Simulation summary

| crystal | case | method | remark | Hf 4f7/2 BE (vs. E_vac of the adsorbate-free surface, one-point calibration to experiment) [eV] |
|---|---|---|---|---|
| hydroxylated monoclinic HfO2 (-111) facet with 2.3 terminal OH and 2.3 μ-OH groups per nm² | surface Hf atom (bonded to 7 O; 1.8 Å below the adsorbate-free surface's top heavy atom) beside reacted HCOOH (split into CHO2 (on Hf) and H (on O)), adsorbed at a surface density of 0.76 × 10¹⁴ per cm² | PBEsol ΔSCF on r2SCAN+rVV10 geometries | its lab check passed, but had no case like this; its calibration, in a metal, may not carry over; other products may be lower; less sure for a transition metal in a compound | 21.15 |